First-principles data

r²SCAN+rVV10//rev-vdW-DF2 gives the reaction of adsorbed ScCp2Cl with adsorbed AlH(CH3)2 to give adsorbed ScCp2 and adsorbed AlH(CH3)2Cl on the Al/Sc-terminated (111) surface of Al3Sc (remark: this method puts whole depositions too far uphill) a reaction energy with each species adsorbed separately of 0.15 eV.
r²SCAN+rVV10 gives CoCp(CO)2 adsorbed on Mo(110), with half a layer of O in threefold hollows (2×1) (molecular adsorption, coverage 0.89 nm⁻²) a shortest bond from adsorbate C to surface Mo of 2.17 angstrom, a shortest bond from adsorbate O to surface Mo of 2.15 angstrom, a largest change in C-O bond length on adsorption of 0.162 angstrom, a largest change in Co-C bond length on adsorption of 0.106 angstrom and a largest change in carbon-carbon bond length on adsorption of 0.018 angstrom.
LAK on r²SCAN geometries gives an O atom (bonded to 1 Ga and 3 Zn; 2.93 Å from the defect) at an O vacancy (charge +2; the missing O was bonded to 1 Ga and 2 Zn; nearest metals Zn at 2.3 Å, Zn at 2.6 Å, Zn at 2.7 Å, Zn at 2.7 Å and Ga at 3.1 Å) in amorphous gallium zinc oxide with an atomic Ga:Zn ratio of 1:5 (remark: such values missed their lab check; a learned potential made the glass; includes a lasting rearrangement of the glass) a ¹⁷O quadrupolar coupling constant C_Q of -2.92 MHz.
LAK on r²SCAN geometries predicts that Fd-3m Si_(1−x)In_x with x = 1.56% (7.7×10²⁰ substitutional In atoms per cm³) (periodically repeated neutral dopants, lattice constants fixed at the undoped r2SCAN values, no SOC) (remark: not checked against measurements) has a dopant-induced energy shift of the lowest-lying state split from the valence-band edge of -0.613 eV, a spectral weight of the lowest sublevel of the split valence band edge of 18 %, a doping-induced shift of the second-lowest sublevel of the split valence band edge of 0.222 eV and a spectral weight (SW) of the second lowest of the levels split from the top of the valence band of 81 %.
DFT-r2SCAN predicts that cleavage along a (111) plane doped with Ge at Cu sites in Cu (copper) (Fm-3m, #225) (Γ_Ge = 4.52 nm⁻² (1 per 4 primitive 2D cells), cell charge q = 0, cleaved between atomic planes spaced by 2.06 Å) (remark: not checked against measurements) has a change in the work of rigid separation from the pure host value, per germanium atom of -0.84 eV, a maximum traction under rigid separation of 18.6 GPa and a relative change in cohesive strength (peak traction) vs. the pure crystal of -16.3 %.
HSE06 on r²SCAN geometries gives a Zn atom (neighbours O at 1.89, 1.90 and 1.95 Å; nearest metal Zn at 3.11 Å; 2.48 Å from the defect) at an O vacancy (charge +2; the missing O was bonded to 1 In and 3 Zn; nearest metals In at 1.6 Å, Zn at 2.5 Å, Zn at 2.5 Å, Zn at 2.7 Å and Ga at 3.0 Å) in a-InGaZnO (In:Ga:Zn = 1:1:4) (remark: such values missed their lab check; a learned potential made the glass) a ⁶⁷Zn quadrupolar coupling constant C_Q of 50.2 MHz and an asymmetry parameter of the nuclear quadrupole interaction of 0.17.
a collision-limit estimate on ωB97M-V//PBE0-D3(BJ) gives the gas-phase reaction [Bi(OMe)3]2 → 2 Bi(OMe)3 (remark: not checked against measurements) a log10 of an upper bound on the high-pressure rate constant in s⁻¹ at 200 °C of 9.8, a log10 of an upper bound on the high-pressure rate constant in s⁻¹ at 300 °C of 11.5 and a log10 of an upper bound on the high-pressure rate constant in s⁻¹ at 400 °C of 12.8.
r²SCAN with semicore states gives an O atom (bonded to 1 In and 2 Ga at 1.81 to 2.10 Å) in amorphous indium gallium oxide with an atomic In:Ga ratio of 3:1 (undefected host, quenched structure no. 2) (remark: such values missed their lab check; a learned potential made the glass) a ¹⁷O quadrupolar coupling constant C_Q of 4.77 MHz.
a collision-limit estimate on PBE0-D3(BJ) with Lindemann falloff predicts that the gas-phase reaction Rh(CH2CHCH2)(CO)2 → Rh(CH2CHCH2)(CO) + CO (remark: not checked against measurements) has a log10 of an upper bound on the rate constant in s⁻¹ at 300 °C, in 100 Pa of N2 of 0.0.
r²SCAN+rVV10//rev-vdW-DF2 predicts that the reaction Ru(cyclo[C(CH(CH2)(CH3))CHCHC(CH3)CHCH])(chd)* → Ru(chd)* + cyclo[C(CH(CH2)(CH3))CHCHC(CH3)CHCH]* on Ru(10-15) (chd: 1,3-cyclohexadiene) (remark: the same calculation in rev-vdW-DF2 missed its lab check; the barrier may be too low, as DFT didn't follow the whole path) has a forward barrier E_a,fwd, referenced to the adsorbed reactant of 0.11 eV.
ωB97M-V without VV10//ωB97X-D3(BJ) predicts that gaseous CMe (name: methylcarbon) has a permanent dipole moment of 2.65 D.
DFT-HSE06 gives interstitial Fe in Si2ON2 (Cmc21) (remark: a lower state may be missing; less sure for a partly filled d or f shell; the host's gap may be too narrow; this method missed its lab check) an E(2−/3−) - E_VBM of 6.22 eV and an E_CBM - E(2−/3−) of 0.37 eV.